monoclinic SnSi₃ (tin silicide) in C2/m, #12; PET-OMat-S (machine-learned potential); cell volume per atom 23.6 Å^3/atom